Computed values

Q: What does TPSS give for Li2TaSbO6 in R3?
A: The conduction-band effective mass is 0.68 m₀.

Task: estimate the WC result for tetragonal HZO in P-4m2 (+3% uniaxial strain along [001], other dimensions held).
Answer: conduction-band effective mass 0.95 m₀

Q: What does GGA-PBE give for trigonal BaCaSb4O12 in P-31m?
A: The conduction-band effective mass is 0.41 m₀.

Q: What does GGA-PBEsol give for ferroelectric orthorhombic hafnia?
A: The conduction-band effective mass is 1.83 m₀.

Task: estimate the mBJ result for rhombohedral gallium phosphide in R-3m (-0.8% biaxial strain in the (10-10) plane) (remark: doubtful).
Answer: conduction-band effective mass 0.34 m₀
Experiment gives GaP (F-43m) an electron mass of 0.334 m_e (n-type, cyclotron mass, B along [110], pulsed-field cyclotron resonance).

Task: estimate the DFT-LDA result for monoclinic Ge4SSe2Te in Pm (+1% uniaxial strain along [010], other dimensions held).
Answer: conduction-band effective mass 0.22 m₀

Task: estimate the GGA-PBEsol result for Ca2HfZrO6 in P4/mmm.
Answer: conduction-band effective mass 0.50 m₀

Q: What does PBE+D3 give for PbSi4C5 in R3m (+2.4% biaxial strain in the (0001) plane)?
A: The conduction-band effective mass is 0.30 m₀.

Q: What does GGA-PBE give for monoclinic sodium carbonate (-1% biaxial strain in the (010) plane)?
A: The conduction-band effective mass is 0.61 m₀.

Task: estimate the r²SCAN result for rhombohedral InAlPAs in R3m (-0.5% biaxial strain in the (0001) plane).
Answer: conduction-band effective mass 0.33 m₀

Task: estimate the DFT-LDA result for a two-dimensional structure of Ge4SSeTe2 (+3% biaxial strain in its plane).
Answer: conduction-band effective mass 0.24 m₀

Q: What does GGA-PBE give for Ga2Al2P3As in Cm (+1.5% uniaxial strain along [001], other dimensions held)?
A: The conduction-band effective mass is 0.13 m₀.

Task: estimate the GGA-PBE result for cubic HScO2 in Pa-3 (remark: doubtful).
Answer: conduction-band effective mass 1.32 m₀

Q: What does GGA-PBE give for orthorhombic Ba3Ti2SnO9 in Cmmm (-1% biaxial strain in the (001) plane) (remark: doubtful)?
A: The conduction-band effective mass is 1.55 m₀.

Q: What does RPBE give for tetragonal CsRbPb2I6 in P4/mmm?
A: The conduction-band effective mass is 0.16 m₀.

Q: What does GGA-PBEsol give for orthorhombic HfZr3O8 in Immm (remark: doubtful)?
A: The conduction-band effective mass is 0.82 m₀.

Q: What does DFT-LDA give for monoclinic GeSi2O6 in C2?
A: The conduction-band effective mass is 0.55 m₀.

Q: What does DFT-LDA give for 4H-SiC in P63mc?
A: The conduction-band effective mass is 0.36 m₀.
In the lab, it shows an electron mass of 0.36 m_e (4H, conductivity).

Task: estimate the LAK result for Na2TaNbO6 in Pmm2 (at 3 GPa) (remark: doubtful).
Answer: conduction-band effective mass 0.49 m₀

Task: estimate the r²SCAN result for InGa2AlAs4 in P-4m2.
Answer: conduction-band effective mass 0.06 m₀

Q: What does r2SCAN+rVV10 give for a two-dimensional structure of tungsten diselenide (+0.5% biaxial strain in its plane)?
A: The conduction-band effective mass is 0.32 m₀.

Q: What does GGA-PBEsol give for a two-dimensional structure of GeBi2Te4?
A: The conduction-band effective mass is 0.10 m₀.

Q: What does r²SCAN give for trigonal Li3LaPBi in P3m1?
A: The conduction-band effective mass is 0.42 m₀.

Q: What does GLLB-SC give for GaAlP2 in P3m1 (+1% uniaxial strain along [0001])?
A: The conduction-band effective mass is 0.30 m₀.

Q: What does GGA-PBE give for KSrHfBiO6 in F-43m (remark: doubtful)?
A: The conduction-band effective mass is 0.35 m₀.

Task: estimate the GGA-PBEsol result for Zn3SeTe2 in P3m1.
Answer: conduction-band effective mass 0.09 m₀

Q: What does GGA-PBEsol give for R-phase bismuth ferrite (+1.5% biaxial strain in the (0001) plane) (remark: doubtful)?
A: The conduction-band effective mass is 4.18 m₀.

Task: estimate the GGA-PBEsol result for orthorhombic Sc3InN4 in Cmmm.
Answer: conduction-band effective mass 0.28 m₀

Task: estimate the GGA-PBE result for Y2Ga3Al3N8 in Pm (on the lattice of In2Ga3Al3N8).
Answer: conduction-band effective mass 0.26 m₀

Task: estimate the GGA-PBEsol result for Ga5ScN6 in R3.
Answer: conduction-band effective mass 0.21 m₀

Q: What does GGA-PBE give for hexagonal Ga2H3P3O9 in P63/m (on the lattice of Sc2H3P3O9)?
A: The conduction-band effective mass is 0.67 m₀.

Q: What does GGA-PBE give for NaCuNb2O6 in R3 (remark: doubtful)?
A: The conduction-band effective mass is 1.44 m₀.